Computed values

| Crystal | Space group | Case | Functional | Remark | Result |
|---|---|---|---|---|---|
| WNbB | Cmcm, No. 63 | (001) slab, slab thickness = 4.7 Å | DFT (PBEsol) | - | DOS within ~0.2 eV of E$_{F}$ 0.486 states/eV per atom |
| V$_{2}$Zr$_{3}$C$_{5}$ | R$\bar{3}$m, No. 166 | - | mBEEF | - | DOS within ~0.4 eV of E$_{F}$ 0.347 states/eV per atom |
| Al$_{2}$Ru$_{3}$Si | P2/m, No. 10 | - | PET-MAD-S 1.6 (machine-learned potential) | - | average volume per atom 12.9 Å3/atom |
| Ru$_{2}$MnTa$_{3}$ | P4/mmm, No. 123 | - | DFT (r2SCAN) | - | lattice parameter along the a axis 3.057 Å; cell parameter along the c axis 9.763 Å; theoretical density 14.56 g cm⁻³; nearest-neighbor distance averaged over all atoms 2.681 Å; mean Ta–neighbor distance (14 nearest neighbors) 2.885 Å |
| AuLaO | P4/nmm, No. 129 | (101) slab, slab thickness = 7.0 Å | hybrid DFT (HSE06) | - | nearest-neighbor distance averaged over all atoms 2.514 Å; z$_{max}$ − z$_{min}$ of the slab's atomic positions 5.470 Å; smallest interatomic separation 2.325 Å |
| InAl3As2Sb2 | Cmm2 | neutral As vacancy, 32-atom cell, from the pure elements | DFT (LDA) | doubtful: it includes the strain energy of another functional's geometry | E$_{f}$ 3.31 eV |
| Pb$_{3}$SSe$_{2}$ | C2/m, No. 12 | - | hybrid DFT (HSE06) | - | calculated E$_{g}$ 0.83 eV |
| monoclinic Ga2S3 | Cc | - | DFT (r2SCAN) | - | onset of the high-absorption region (α ≥ 10/μm) 3.670 eV; power reflection coefficient at 589 nm 19.65 %; n(589 nm) 2.593; absorption index k at 589 nm 0.000; n(193 nm) 2.616; absorption index k at 193 nm 1.791 |